DFT results

With DFT (PBEsol), we obtain for gadolinium-doped wurtzite Al₀.₆₇Sc₀.₃₃N (4.17% of cation sites) (stress-free, one quasi-random Al30Sc16Gd2N48 cell) (remark: the same calculation in r2SCAN+rVV10 missed its lab check) an electromechanical coupling coefficient k_t² of 25.1 %. Calculations on O at the Ir(111)/TaN(0001) coincidence interface with Ta-terminated WC-type TaN (one solute atom per 1.02 nm², matched at 16:13 surface cells, rotated by 13.9°, TaN strained by 2.7% and 2.7%) with r2SCAN meta-GGA (remark: not checked against measurements; an idealized interface, with no sites tried inside the TaN; the host has moments that may be an artifact; the conductor would break within itself first) yield a free-surface segregation energy of a solute from a substitutional site in bulk Ir to the TaN fracture surface (negative if bound) of -7.58 eV. With r2SCAN meta-GGA, we obtain for an O atom (bonded to 2 In and 2 Zn at 1.97 to 2.15 Å) in amorphous oxide with a metal composition of In:Ga:Zn = 3:1:2 (defect-free, quenched sample 6) (remark: such values missed their lab check; a learned potential made the glass) a nuclear quadrupole coupling constant C_Q of ¹⁷O of 1.29 MHz and a quadrupolar asymmetry parameter η_Q of 0.28. Calculations on the gas-phase reaction Hf(NMe2)3(Me-amd) → Hf(NMe2)3 + Me-amd (Me-amd: N,N'-dimethylacetamidinato) with CCSD(T)//PBE0-D3(BJ) (remark: not checked against measurements; the program warned about an electronic state) yield a bond dissociation energy at 298 K (as an enthalpy) of 495.8 kJ/mol.